| formula | case | theory | remark | all-O-site mean energy relative to the global minimum found, q = +1 [eV] | energy standard deviation across all O sites, charge +1 [eV] |
|---|---|---|---|---|---|
| interstitial H in amorphous In2O3 (in cells of 150 atoms) | 150-atom supercell, sample 4 | r2SCAN | a learned potential made the glass; not checked against measurements | 0.81 | 0.32 |